cesium dicyanamide (No. 189) by r2SCAN+rVV10 → formation energy -0.27 eV/atom
PF$_3$·H$_2$O (No. 4) by r2SCAN+rVV10 → mean atomic volume 12.0 Å³/atom
spinel cadmium indate, without spin polarization by r²SCAN → calculated band gap E$_g$ 1.57 eV
BaCl$_2$S$_6$V$_3$ (No. 150) by r2SCAN+rVV10 (remark: the magnetic order is undecided) → magnetic moment 0.25 Bohr magnetons per atom